Calculated properties

* Cu₈NiV₇O₃₂ (Cm): r²SCAN+U+rVV10 net magnetic moment μ 0.00 Bohr magnetons per atom
* ordered InSb₀.₁₂₅P₀.₈₇₅ (F4̄3m): HSE06 calculated bandgap 0.83 eV
* HfGe₁₁N₁₆ (Pm), (100) slab: r²SCAN (remark: may be polar) surface energy σ 1.76 J/m²
* ZrPtSi (Pnma), (210) slab: the study of adsorption in HSE06 (starting from r²SCAN's structures) DFT-HSE06 adsorption energy of atomic hydrogen -0.512 eV